Computed values

Na3InCl6 (space group P-31c) / r²SCAN and r²SCAN+rVV10 / ω_LO,max 294 cm^-1
TlCdBr₃ (space group Pnma) / r²SCAN and r²SCAN+rVV10 / ω_LO,max 177 cm^-1
Zn₄Se₃S (space group R3m) / r2SCAN / ω_LO,max 329 cm^-1
Ba₅Ru₂O₁₀ (space group C222₁) / r²SCAN and HSE06 / ω_LO,max 741 cm^-1
AgInGeTe₄ (space group I4̄) / r²SCAN and r²SCAN+rVV10 / ω_LO,max 234 cm^-1
BaSrMgTeO₆ (space group F4̄3m) / r2SCAN / ω_LO,max 742 cm^-1
Ba₄Hf₃O₁₀ (space group I4/mmm) / r2SCAN / ω_LO,max 683 cm^-1
Sr₃Fe₂MoO₉ (space group C2/m) / r²SCAN+U and PBEsol+U / ω_LO,max 804 cm^-1
Ca₅P₈ (space group C2/m) / r2SCAN / ω_LO,max 497 cm^-1
SrMg(CO3)2 (space group R-3) / r2SCAN / ω_LO,max 1579 cm^-1
CoFeF₅ (space group Immm) / r²SCAN+U and HSE06 / ω_LO,max 751 cm^-1
Nb3TeI7 (space group P3m1) / r²SCAN and r²SCAN+rVV10 / ω_LO,max 274 cm^-1
Be₃Mn₄Ge₃O₁₂S (space group P4̄3n) / r²SCAN+U and HSE06 / ω_LO,max 878 cm^-1
Sr₂MnHfS₅ (space group Cmc2₁) / r²SCAN and PBEsol+U / ω_LO,max 360 cm^-1
In4Se3 (space group Pnnm) / r²SCAN and r²SCAN+rVV10 / ω_LO,max 223 cm^-1
CoP₄O₁₁ (space group P2₁/c) / r²SCAN+U and HSE06 / ω_LO,max 1415 cm^-1